Simulation summary

- amorphous InGaZnO4 generated with a cooling rate of 3 K/ps, O atom (neighbours Ga at 1.80 Å (which has 4 O), Zn at 1.94 Å (4 O), Zn at 1.99 Å (5 O); 3.3 Å from the defect) at an O vacancy (charge 0; the missing O was bonded to 2 In, 1 Ga and 1 Zn; nearest metals Ga at 1.5 Å, Zn at 1.8 Å, In at 2.0 Å, In at 2.5 Å and Zn at 3.3 Å): r²SCAN (remark: such values missed their lab check; a learned potential made the glass) ¹⁷O C_Q -4.91 MHz, EFG asymmetry parameter η 0.44
- Co(EtCp) adsorbed on Si-terminated CoSi2(111): r²SCAN+rVV10//rev-vdW-DF2 (remark: the same calculation in rev-vdW-DF2 missed its lab check) ΔE_f (vs. Co(s), CH4(g), H2(g)) 5.79 eV
- c-In2O3, vacant O site (Va_O), μ_tot(q = +2) = 0 μB, μ_tot(q = +1) = 1 μB: DD-r²SCAN (remark: the host also self-traps holes; from an extrapolated curve; such barriers missed their lab check, and real ones can be far lower) Marcus barrier height for hole trapping at the defect with charge +1 2.07 eV
- gas-phase reaction Al(hfac)I2 → AlI2 + hfac, hfac: hexafluoroacetylacetonate: a collision-limit estimate on r²SCAN-D4//PBE0-D3(BJ) with Lindemann falloff (remark: not checked against measurements) common logarithm of an upper bound to k in s⁻¹ at 300 °C, N2 bath gas at 100 Pa -27.1
- third transition state for cleavage of the Ge–Si bond in the SiGe cluster model Ge(OH)3-SiH3 by HF2⁻ in aqueous solution, 3 further explicit waters, etchant at 1 mol/L, associative path; at this point: 2 H transfers: B3LYP-D4/C-PCM Ge–Si(leaving group) distance 4.572 Å, unsigned wavenumber of the imaginary mode 1186 1/cm
- amorphous Ga2O3, Ga atom (bonded to 4 O; 3.80 Å from the defect) at an O vacancy (charge 0; the missing O was bonded to 2 Ga; nearest metals Ga at 1.3 Å, Ga at 1.6 Å, Ga at 3.0 Å, Ga at 3.5 Å and Ga at 3.7 Å): LAK on r²SCAN geometries (remark: such values missed their lab check; a learned potential made the glass; includes a lasting rearrangement of the glass; the sign means little, as η is near 1) ⁷¹Ga C_Q -20.2 MHz
- gas-phase reaction AgCl(NMe3) → AgCl + NMe3: a collision-limit estimate on CCSD(T)//PBE0-D3(BJ) (remark: not checked against measurements) log₁₀ of the upper-bound high-pressure-limit rate coefficient in s⁻¹ at 200 °C 1.9, log₁₀ of the upper-bound high-pressure-limit rate coefficient in s⁻¹ at 300 °C 4.7, log₁₀ of the upper-bound high-pressure-limit rate coefficient in s⁻¹ at 400 °C 6.6
- cubic diamond (C), As-H pair (As_C–H_i), 0 charge state, C_3v configuration: RPBE at r²SCAN's lattice length of the defect's H-As bond 1.451 Å